Calculated properties

ScCd₂N in R-3m / HSE06 / formation enthalpy: 0.42 eV/atom
PdNiB in P4/nbm, (2,2) superlattice / r²SCAN+rVV10 / formation enthalpy: -0.14 eV/atom
PtCoMgSi₂ in C2/m, (1,1) superlattice / HSE06 (remark: doubtful: it includes the strain energy of another functional's geometry) / formation enthalpy: -0.41 eV/atom
CaSrGe₂N₂ in P2₁/m, (2,2) superlattice / PBEsol / formation enthalpy: -0.70 eV/atom